According to r2SCAN, an isolated 0.21 nm thick (110) slab of osmium monosilicide (OsSi) [Pm-3m] (1 atomic layer) (remark: this method missed its lab check on elements' work functions; magnetic here, unlike the bulk, perhaps spuriously) has a Φ of 4.79 eV.

At the r2SCAN+rVV10 level, a substrate-free HfO₂ film with a thickness of 6 cation layers, cut parallel to the (010) plane of the polar Pca21 crystal (polar axis c, with 1 HCl taken up on each face per 26 Å² cell) (remark: not checked against measurements; the bare film is only metastable) shows an energy of adsorption on the initially bare film, per HCl (negative when energetically favoured) of -2.264 eV.